1. monoclinic hafnium oxide (P21/c, #14), Mo incorporated on the Hf sublattice, charge +1, spin 1/2, about C1 symmetry, nucleus: O with 1 Mo at 1.89 Å and 2 Hf at 2.16 to 2.20 Å, 1.89 Å from the atom with the most spin: DFT-HSE06 ¹⁷O HFC principal value Aii (lowest in magnitude) 6.86 MHz, ¹⁷O A-tensor eigenvalue of intermediate magnitude -11.3 MHz, principal component of A(¹⁷O) with the largest absolute value 15.0 MHz, core-polarisation term of the isotropic ¹⁷O HFCC 0.68 MHz
2. 4H-SiC (P63mc), interstitial O next to interstitial O, 4H polytype, charge -1, spin 1/2, about C1 symmetry, nucleus: O with 1 C at 1.42 Å and 2 Si at 1.63 to 2.10 Å, part of the defect, 3.0 Å from the atom with the most spin: DFT-HSE06 (remark: this charge is never the stable one) ¹⁷O HFC principal value Aii (lowest in magnitude) 0.82 MHz, ¹⁷O A-tensor eigenvalue of intermediate magnitude 1.89 MHz, principal component of A(¹⁷O) with the largest absolute value 2.15 MHz, core-polarisation term of the isotropic ¹⁷O HFCC 0.02 MHz
3. bixbyite In2O3 (Ia-3), interstitial N, charge 0, spin 1/2, about C1 symmetry, nucleus: O with 1 N at 1.34 Å and 2 In at 2.07 to 2.34 Å, part of the defect, 1.34 Å from the atom with the most spin: DFT-HSE06 ¹⁷O HFC principal value Aii (lowest in magnitude) 26.5 MHz, ¹⁷O A-tensor eigenvalue of intermediate magnitude 29.1 MHz, principal component of A(¹⁷O) with the largest absolute value -159 MHz, core-polarisation term of the isotropic ¹⁷O HFCC 51.7 MHz
4. low quartz (silica), vanadium incorporated on the Si sublattice, charge 0, spin 1/2, about C2 symmetry, nucleus: O with 1 Si at 1.62 Å and 1 V at 1.76 Å, 1.76 Å from the atom with the most spin, mean of 2 alike: DFT-HSE06 ¹⁷O HFC principal value Aii (lowest in magnitude) 5.36 MHz, ¹⁷O A-tensor eigenvalue of intermediate magnitude -8.72 MHz, principal component of A(¹⁷O) with the largest absolute value 11.0 MHz, core-polarisation term of the isotropic ¹⁷O HFCC 0.26 MHz
5. theta-Al2O3 (C2/m), vacancy of Al, charge +1, spin 1, on the Al site with 4 O at a mean 1.77 Å, about C1 symmetry, nucleus: O with 3 Al at 1.76 to 1.84 Å, 7.72 Å from the atom with the most spin: DFT-HSE06 (remark: the state is in doubt) ¹⁷O HFC principal value Aii (lowest in magnitude) -0.98 MHz, ¹⁷O A-tensor eigenvalue of intermediate magnitude -1.02 MHz, principal component of A(¹⁷O) with the largest absolute value -6.93 MHz, core-polarisation term of the isotropic ¹⁷O HFCC 1.36 MHz
6. β-gallium oxide (C2/m, #12), N incorporated on the O sublattice next to a missing O atom, charge +2, spin 1/2, on the O site with 4 Ga at a mean 2.01 Å and the O site with 3 Ga at a mean 1.87 Å, about C1 symmetry, nucleus: O with 3 Ga at 1.84 to 1.96 Å, 2.96 Å from the atom with the most spin: DFT-HSE06 ¹⁷O HFC principal value Aii (lowest in magnitude) -0.23 MHz, ¹⁷O A-tensor eigenvalue of intermediate magnitude -0.24 MHz, principal component of A(¹⁷O) with the largest absolute value -12.9 MHz, core-polarisation term of the isotropic ¹⁷O HFCC 3.35 MHz
7. bixbyite yttrium oxide, N incorporated on the O sublattice, charge +2, spin 1/2, about C1 symmetry, nucleus: O with 1 N at 1.38 Å and 3 Y at 2.27 to 2.57 Å, 1.38 Å from the atom with the most spin: DFT-HSE06 ¹⁷O HFC principal value Aii (lowest in magnitude) 16.3 MHz, ¹⁷O A-tensor eigenvalue of intermediate magnitude 19.1 MHz, principal component of A(¹⁷O) with the largest absolute value -108 MHz, core-polarisation term of the isotropic ¹⁷O HFCC 34.1 MHz
8. Si2N2O (Cmc21), Al on Si's site next to interstitial H, charge +1, spin 1/2, about C1 symmetry, nucleus: O with 2 Si at 1.61 to 1.65 Å, 2.68 Å from the atom with the most spin: DFT-HSE06 ¹⁷O HFC principal value Aii (lowest in magnitude) 4.34 MHz, ¹⁷O A-tensor eigenvalue of intermediate magnitude 4.47 MHz, principal component of A(¹⁷O) with the largest absolute value -9.50 MHz, core-polarisation term of the isotropic ¹⁷O HFCC 3.71 MHz
9. rock-salt magnesium oxide, O interstitial, charge -1, spin 1/2, about D3d symmetry, nucleus: O with 3 Mg at 1.85 Å and 1 O at 1.88 Å, part of the defect and with the most spin, mean of 2 alike: DFT-HSE06 (remark: this charge is never the stable one) ¹⁷O HFC principal value Aii (lowest in magnitude) -55.6 MHz, ¹⁷O A-tensor eigenvalue of intermediate magnitude -55.6 MHz, principal component of A(¹⁷O) with the largest absolute value -292 MHz, core-polarisation term of the isotropic ¹⁷O HFCC 65.4 MHz
10. InGaZnO4 (P2/m), Ag on Ga's site, Ga and Zn ordered in rows, charge -1, spin 1/2, about Cs symmetry, nucleus: O with 1 Ga at 1.82 Å, 2 Zn at 1.92 to 2.13 Å and 1 Ag at 2.22 Å, 2.22 Å from the atom with the most spin, mean of 2 alike: DFT-HSE06 ¹⁷O HFC principal value Aii (lowest in magnitude) -15.9 MHz, ¹⁷O A-tensor eigenvalue of intermediate magnitude -16.1 MHz, principal component of A(¹⁷O) with the largest absolute value -50.0 MHz, core-polarisation term of the isotropic ¹⁷O HFCC 9.10 MHz
11. wurtzite zinc oxide (P63mc, #186), Cu incorporated on the Zn sublattice next to N incorporated on the O sublattice, charge 0, spin 1, about C1 symmetry, nucleus: O with 4 Zn at 1.98 to 1.99 Å, 3.75 Å from the atom with the most spin: DFT-HSE06 ¹⁷O HFC principal value Aii (lowest in magnitude) -1.14 MHz, ¹⁷O A-tensor eigenvalue of intermediate magnitude -1.18 MHz, principal component of A(¹⁷O) with the largest absolute value -9.57 MHz, core-polarisation term of the isotropic ¹⁷O HFCC 2.25 MHz
12. m-zirconia, Cu incorporated on the Zr sublattice, charge 0, spin 1/2, about C1 symmetry, nucleus: O with 3 Zr at 2.07 to 2.18 Å, 2.67 Å from the atom with the most spin: DFT-HSE06 ¹⁷O HFC principal value Aii (lowest in magnitude) -0.46 MHz, ¹⁷O A-tensor eigenvalue of intermediate magnitude -0.82 MHz, principal component of A(¹⁷O) with the largest absolute value -15.9 MHz, core-polarisation term of the isotropic ¹⁷O HFCC 4.11 MHz